## Q³ α-cristobalite SiO2(101) surface (4.9 SiOH nm⁻²), band of the Si-O stretch of O bonded to Ge and Si (mixed with the bend of OH bonded to Ge; Ge-O stretch of O bonded to Ge and Si; 2 modes per cell) at the reacting site before the step Ge-O-H* + HfCl4 → Ge-O-HfCl3* + HCl (earlier: GeCl4 binds at O-H and loses Cl as HCl, then H2O replaces the grafted group's Cl with OH, releasing HCl (three times)), cell covering 1.6 square nanometres
DFT-PBEsol results
mean bond distance of the stretching bonds: 1.613 Å